DFT results

r²SCAN+D3(BJ) run on trigonal GaScN₂ [P3m1] finished: elastic constant C33 = 208.2 GPa, elastic constant C44 = 58.07 GPa, Poisson's ratio (Hill average) = 0.332, longitudinal speed of sound in a polycrystal = 7.301 km/s, transverse speed of sound in a polycrystal = 3.663 km/s, elastic Debye temperature = 523.5 K
PBE run on NaCuCl2 [P3m1] finished: elastic constant C33 = 48.95 GPa, elastic constant C44 = 0.46 GPa, Poisson's ratio (Hill average) = 0.445
PBEsol run on rhombohedral GaInS₃ [R3c] finished: elastic constant C33 = 122.2 GPa, elastic constant C44 = 15.28 GPa, Poisson's ratio (Hill average) = 0.369, longitudinal speed of sound in a polycrystal = 4.913 km/s, transverse speed of sound in a polycrystal = 2.236 km/s, elastic Debye temperature = 277.1 K
LDA run on trigonal HfTi₂CN₂ [P3̄m1] finished: elastic constant C33 = 509.4 GPa, elastic constant C44 = 221.0 GPa, Poisson's ratio (Hill average) = 0.220, longitudinal speed of sound in a polycrystal = 7.943 km/s, transverse speed of sound in a polycrystal = 4.758 km/s, elastic Debye temperature = 726.0 K
PBEsol run on SrCa2F6 [I4/mmm] finished: elastic constant C33 = 155.1 GPa, elastic constant C44 = 30.56 GPa
PBE run on rhombohedral AgCa [R3̄m] finished: elastic constant C33 = 62.95 GPa, elastic constant C44 = 14.63 GPa, Poisson's ratio (Hill average) = 0.304, longitudinal speed of sound in a polycrystal = 3.492 km/s, transverse speed of sound in a polycrystal = 1.854 km/s, elastic Debye temperature = 208.8 K
PBE+D3(BJ) run on rhombohedral In₄Se₃S [R3m] finished: elastic constant C33 = 34.76 GPa, elastic constant C44 = 10.66 GPa, highest zone-centre vibration of the computed cell = 255.9 cm⁻¹, Poisson's ratio (Hill average) = 0.272
PBEsol run on trigonal SnGe₇Si₄ [P3m1] finished: elastic constant C33 = 162.7 GPa, elastic constant C44 = 37.62 GPa, Poisson's ratio (Hill average) = 0.244, Vickers hardness (empirical estimate) = 6.738 GPa
PBEsol run on trigonal TaSiC₂ [P3m1] finished: elastic constant C33 = 413.0 GPa, elastic constant C44 = 54.42 GPa, Poisson's ratio (Hill average) = 0.314, longitudinal speed of sound in a polycrystal = 6.504 km/s, transverse speed of sound in a polycrystal = 3.389 km/s, elastic Debye temperature = 491.2 K
LDA run on tetragonal NiPtCoFe [P4mm] finished: elastic constant C33 = 321.4 GPa, elastic constant C44 = 154.9 GPa, largest spin moment on one atom = 2.540 μB, Poisson's ratio (Hill average) = 0.299, longitudinal speed of sound in a polycrystal = 5.600 km/s, transverse speed of sound in a polycrystal = 3.000 km/s
r²SCAN+rVV10 run on trigonal Al₃NiPt [P3m1] finished: elastic constant C33 = 322.8 GPa, elastic constant C44 = 94.68 GPa, Poisson's ratio (Hill average) = 0.261, longitudinal speed of sound in a polycrystal = 6.045 km/s, transverse speed of sound in a polycrystal = 3.439 km/s, elastic Debye temperature = 464.7 K
PBEsol run on tetragonal LaSiGeTaO₈ [I4̄m2] finished: elastic constant C33 = 397.6 GPa, elastic constant C44 = 65.57 GPa, highest zone-centre vibration of the computed cell = 1010 cm⁻¹, energy of mixing from LaSi2TaO8 and LaGe2TaO8 in the I-4m2 structure = -7.685 meV/atom, Poisson's ratio (Hill average) = 0.330, longitudinal speed of sound in a polycrystal = 6.833 km/s
r²SCAN run on CdInGaSe4 [I-4] finished: elastic constant C33 = 49.22 GPa, elastic constant C44 = 25.94 GPa, highest zone-centre vibration of the computed cell = 249.0 cm⁻¹
PBEsol run on rhombohedral AlInO₃ [R3c] finished: elastic constant C33 = 251.0 GPa, elastic constant C44 = 93.66 GPa, Poisson's ratio (Hill average) = 0.263, longitudinal speed of sound in a polycrystal = 7.165 km/s, transverse speed of sound in a polycrystal = 4.061 km/s, elastic Debye temperature = 619.7 K
PBEsol run on hexagonal NbTaCN [P6̄] finished: elastic constant C33 = 631.0 GPa, elastic constant C44 = 149.1 GPa, Poisson's ratio (Hill average) = 0.292
PBE run on hexagonal MoSiC₂ [P6₃mc] finished: elastic constant C33 = 422.8 GPa, elastic constant C44 = 54.81 GPa, Poisson's ratio (Hill average) = 0.322, longitudinal speed of sound in a polycrystal = 7.851 km/s, transverse speed of sound in a polycrystal = 4.025 km/s, elastic Debye temperature = 590.5 K
PBE run on tetragonal Pb₄NiRh [I422] finished: elastic constant C33 = 115.1 GPa, elastic constant C44 = 20.93 GPa, Poisson's ratio (Hill average) = 0.334, longitudinal speed of sound in a polycrystal = 3.003 km/s, transverse speed of sound in a polycrystal = 1.498 km/s, elastic Debye temperature = 177.1 K
GFN1-xTB (tight binding) run on ZrMoS4 [P-6m2] (remark: doubtful: it relaxed to a cell whose proportions differ from the given one's by over 8%) finished: elastic constant C33 = 76.06 GPa, elastic constant C44 = 7.17 GPa, Poisson's ratio (Hill average) = 0.332
PBEsol run on tetragonal Ti₂HfN₃ [I4/mmm] finished: elastic constant C33 = 579.7 GPa, elastic constant C44 = 146.3 GPa, Poisson's ratio (Hill average) = 0.236, longitudinal speed of sound in a polycrystal = 7.828 km/s, transverse speed of sound in a polycrystal = 4.602 km/s, elastic Debye temperature = 702.0 K
PBEsol run on rhombohedral potassium yttrium tetrafluoride (KYF₄) [R3̄m] finished: elastic constant C33 = 72.97 GPa, elastic constant C44 = 27.44 GPa, Poisson's ratio (Hill average) = 0.268, longitudinal speed of sound in a polycrystal = 5.061 km/s, transverse speed of sound in a polycrystal = 2.847 km/s, elastic Debye temperature = 376.8 K
PBE+D3(BJ) run on rhombohedral BiSbSTe₂ [R3m] finished: elastic constant C33 = 44.99 GPa, elastic constant C44 = 28.18 GPa
PBEsol run on trigonal Ca₂SbCl [P3m1] finished: elastic constant C33 = 50.38 GPa, elastic constant C44 = 5.55 GPa, Poisson's ratio (Hill average) = 0.356, longitudinal speed of sound in a polycrystal = 3.759 km/s, transverse speed of sound in a polycrystal = 1.775 km/s, elastic Debye temperature = 185.2 K
PBE+D3(BJ) run on hexagonal Al₂TeSe [P6̄m2] finished: elastic constant C33 = 35.34 GPa, elastic constant C44 = 8.74 GPa, highest zone-centre vibration of the computed cell = 452.1 cm⁻¹
PBEsol run on trigonal AlGaInAs₃ [P3m1] finished: elastic constant C33 = 130.1 GPa, elastic constant C44 = 30.85 GPa, Poisson's ratio (Hill average) = 0.274, Vickers hardness (empirical estimate) = 5.282 GPa, longitudinal speed of sound in a polycrystal = 4.786 km/s, transverse speed of sound in a polycrystal = 2.670 km/s
PBE run on hexagonal InNi₄Sb [P6̄m2] finished: elastic constant C33 = 265.1 GPa, elastic constant C44 = 19.67 GPa
LDA run on tetragonal lithium tetraselenophosphate (Li₃PSe₄) [I4̄2m] finished: elastic constant C33 = 33.52 GPa, elastic constant C44 = 15.91 GPa, highest zone-centre vibration of the computed cell = 430.1 cm⁻¹, Poisson's ratio (Hill average) = 0.372, longitudinal speed of sound in a polycrystal = 3.535 km/s, transverse speed of sound in a polycrystal = 1.595 km/s
r²SCAN run on rhombohedral GaAlLu₆O₁₂ [R3̄] finished: elastic constant C33 = 235.8 GPa, elastic constant C44 = 72.96 GPa, highest zone-centre vibration of the computed cell = 653.5 cm⁻¹, energy of mixing from Lu3AlO6 and Lu3GaO6 in the R-3 structure = -4.396 meV/atom, Poisson's ratio (Hill average) = 0.309, longitudinal speed of sound in a polycrystal = 5.604 km/s
PBEsol run on Ga2NP [P3m1] finished: elastic constant C33 = 253.6 GPa, elastic constant C44 = 51.53 GPa
PBEsol run on LaPd2Zn [P63/mmc] finished: elastic constant C33 = 124.7 GPa, elastic constant C44 = 30.78 GPa, Poisson's ratio (Hill average) = 0.349, longitudinal speed of sound in a polycrystal = 3.974 km/s, transverse speed of sound in a polycrystal = 1.914 km/s, elastic Debye temperature = 237.2 K
PBE+D3(BJ) run on hexagonal WPI [P6₃mc] finished: elastic constant C33 = 154.7 GPa, elastic constant C44 = 51.33 GPa
PBE run on K4BePAs [R3m] finished: elastic constant C33 = 43.95 GPa, elastic constant C44 = 4.16 GPa, Poisson's ratio (Hill average) = 0.299, longitudinal speed of sound in a polycrystal = 3.809 km/s, transverse speed of sound in a polycrystal = 2.038 km/s, elastic Debye temperature = 209.8 K
PBE run on rhombohedral Ti₃ScN₄ [R3̄m] finished: elastic constant C33 = 484.6 GPa, elastic constant C44 = 191.4 GPa